Computed values

| compound | symmetry | system | expt. | functional | remark | result |
|---|---|---|---|---|---|---|
| CaSn3Te4 | Pm-3m, cubic | - | - | GGA-PBEsol | - | enthalpy of formation -0.6 eV/atom |
| RbCdP | P6_3/mmc, hexagonal | - | - | r²SCAN | - | electron band mass 0.08 m_e |
| LaIr2B2N | I4/mmm, tetragonal | - | - | GGA-PBEsol | - | enthalpy of formation -1.0 eV/atom |
| CsBe4P3 | P4/mmm | +2% uniaxial strain along [100] | - | GW (G₀W₀@LDA) | - | computed lowest direct bandgap 1.553 eV |
| Cu2Si | Immm, orthorhombic | - | - | optB88-vdW | - | near-Fermi-level density of states (DOS, window half-width ≈ 0.2 eV) 0.276 states/eV per atom; mean magnitude of the group velocity on the Fermi surface 9.132 10⁵ m/s; ħω_p (directional average) 7.793 eV; mean ρ_0 × λ over crystal directions 8.449 10⁻¹⁶ Ω m² |
| InAl2As2P | P3m1, trigonal | - | - | QSGW | - | computed lowest direct bandgap 2.193 eV |
| 2H-WTe2 | P6_3/mmc, hexagonal | under biaxial strain of +0.8% in the (0001) plane | - | DFT-LDA | - | ΔE vs. the undeformed cell 1.711 meV atom⁻¹; ⟨σ_∥⟩ (tension positive) 1.410 GPa |
| K2BaO2 | P-3m1, trigonal | - | - | vdW-DF-cx | - | computed lowest direct bandgap 2.740 eV |
| La8AgAuAl2 | I4/mmm | +1.5% shear strain between [100] and [001] | - | r²SCAN | - | lowest zone-centre optic mode frequency (negative when imaginary) 37.90 cm^-1 |
| MgCd4S5 | R3m | - | - | DFT-LDA | - | cell volume per atom 24 Å³/atom |
| MgHf2Au3 | P4/mmm, tetragonal | - | - | SevenNet-l3i5 (machine-learned potential) | - | arithmetic mean of the Voigt and Reuss shear moduli 17.27 GPa; E_VRH 49.21 GPa; elastic tensor component C11 112.2 GPa; elastic tensor component C12 100.3 GPa; elastic tensor component C13 116.0 GPa; elastic tensor component C33 149.3 GPa |
| NbFeIr6 | P-6m2, hexagonal | - | - | HSE | not the ground state | enthalpy of mixing ΔH_mix from the P63/mmc end members NbIr3 and FeIr3 9.503 meV atom⁻¹; polycrystalline Poisson's ratio ν (Hill average) 0.271; polycrystalline P-wave velocity 5.504 km/s; aggregate shear-wave velocity V_S 3.083 km/s; Debye temperature (elastic) 421.4 K |
| HfV3CN3 | Amm2, orthorhombic | - | - | r²SCAN | - | calculated density 8.361 g/cm^3; avg. NN distance r_NN 2.065 Å; lattice constant a 3.007 Å; b-axis length 5.970 Å; c lattice constant 8.526 Å; average of the 6 shortest interatomic distances from the V site 2.112 Å |
| In3NAs2 | P3m1, trigonal | +3% [0001] uniaxial strain | - | v2-sregTM | - | near-Fermi-level density of states (DOS, window half-width ≈ 0.2 eV) 0.142 states/eV per atom |
| BaRh2As | R-3m, rhombohedral | - | - | GGA-PBEsol | - | mean ρ_0 × λ over crystal directions 20.12 10⁻¹⁶ Ω m²; basal-plane ρλ 16.19 10⁻¹⁶ Ω m²; polycrystalline Poisson's ratio ν (Hill average) 0.367; polycrystalline P-wave velocity 3.635 km/s; aggregate shear-wave velocity V_S 1.668 km/s; Debye temperature (elastic) 201.3 K |
| CrNi5 | P4/mmm, tetragonal | - | - | MEAM (force field) | - | lowest zone-centre optic mode frequency (negative when imaginary) 106.4 cm^-1 |
| LuScS2O6ClF | Pm, monoclinic | - | - | GGA-PBEsol | - | enthalpy of formation -2.3 eV/atom |
| BaMn2Bi2 | I4/mmm | at 0.5 GPa | - | PBEsol+DMFT | - | maximum long-time d-shell magnetic moment in the paramagnetic phase 4.709 μB; maximum instantaneous local moment of a d shell 4.743 μB |
| Pd | Fm-3m | +1.6% biaxial strain in the (110) plane, other dimensions held | unstrained Pd (Fm-3m): plasma energy = 5.5 eV | AM05 | - | near-Fermi-level density of states (DOS, window half-width ≈ 0.2 eV) 2.301 states/eV per atom; mean magnitude of the group velocity on the Fermi surface 2.872 10⁵ m/s; ħω_p (directional average) 7.252 eV; mean ρ_0 × λ over crystal directions 4.179 10⁻¹⁶ Ω m²; ΔE vs. the undeformed cell 9.711 meV atom⁻¹; ⟨σ_∥⟩ (tension positive) 6.446 GPa |
| Ta5Rh | P4/mmm | - | - | HSE | - | near-Fermi-level density of states (DOS, window half-width ≈ 0.4 eV) 0.645 states/eV per atom |
| TaMn2 | I4/mmm, tetragonal | - | - | HSE12+SOC | - | near-Fermi-level density of states (DOS, window half-width ≈ 0.2 eV) 0.443 states/eV per atom; mean magnitude of the group velocity on the Fermi surface 4.683 10⁵ m/s |
| Sc9HfZr2 | Immm, orthorhombic | - | - | GGA-PBEsol | - | computed band gap 0.0 eV |
| Hf6NiPt | Pm-3 | - | - | PET-OMat-S (machine-learned potential) | - | arithmetic mean of the Voigt and Reuss shear moduli 27.25 GPa; E_VRH 76.15 GPa; elastic tensor component C11 193.0 GPa; elastic tensor component C12 88.50 GPa; elastic tensor component C44 17.07 GPa; polycrystalline Poisson's ratio ν (Hill average) 0.397 |
| LiTiRuSb | F-43m, cubic | - | - | optPBE-vdW | - | electron band mass 0.90 m_e |